Simulation summary

According to DFT (r2SCAN), the (010) SnPb4S5 surface in C2/m (4.1 Å thick film) has a conduction band minimum below the vacuum level of 3.0 eV.
At the hybrid DFT (HSE06) level, the (100) ordered Si0.5Sn0.5 surface in Pnnm (hydrogen-terminated film, 12.0 Å thick) shows a conduction band minimum below the vacuum level of 3.4 eV.
According to DFT (r2SCAN), the (11-20) InCdPS surface in R3m (4.1 Å thick film) has a conduction band minimum below the vacuum level of 3.5 eV.
At the DFT (PBEsol) level, the (0001) CmCl3 surface in P63/m (8.2 Å thick film) shows a conduction band minimum below the vacuum level of 4.4 eV.
At the HISS+SOC level, the (100) ordered Si0.5Ge0.25Sn0.25 surface in P2/m (hydrogen-terminated film, 13.3 Å thick) shows a conduction band minimum below the vacuum level of 3.7 eV.
At the HSEsol level, an atomically thin sheet of InSbSeTe2 (remark: doubtful) shows a conduction band minimum below the vacuum level of 4.9 eV.
According to DFT (PBEsol), the (110) surface of Cs2KRhCl6 in Fm-3m (7.4 Å film) has a conduction band minimum below the vacuum level of 3.6 eV.
According to optB86b-vdW, the (100) NbAsO5 surface in P4/n (9.9 Å thick film) has a conduction band minimum below the vacuum level of 5.4 eV.
According to N12, the (11-20) CuSmO2 surface in R-3m (3.6 Å thick film) has a conduction band minimum below the vacuum level of 3.9 eV.
According to hybrid DFT (HSE06), the (110) surface of Ge5Si in C2/m (7.6 Å film, hydrogen-capped) has a conduction band minimum below the vacuum level of 2.8 eV.
According to HISS+SOC, the (110) In2Ba3As4 surface in C2/m (12.5 Å thick film) has a conduction band minimum below the vacuum level of 2.7 eV.
According to DFT (r2SCAN), the (11-20) CrCsTe2 surface in R-3m (8.3 Å thick film) has a conduction band minimum below the vacuum level of 3.3 eV.
According to sX-LDA, the (110) β-Ni2P2O7 surface (14.9 Å thick film) (remark: not the ground state) has a conduction band minimum below the vacuum level of 3.0 eV.
At the DFT (PBEsol) level, the (001) orthorhombic perovskite TiCaO3 surface (8.0 Å thick film) shows a conduction band minimum below the vacuum level of 3.9 eV.
At the DFT-LDA level, the (100) Tl3Cs2Cl5 surface in C2/m (6.7 Å thick film) shows a conduction band minimum below the vacuum level of 2.4 eV.
According to rSCAN, the (10-10) Ga3As2Sb surface in P31m (18.5 Å thick film) has a conduction band minimum below the vacuum level of 4.1 eV.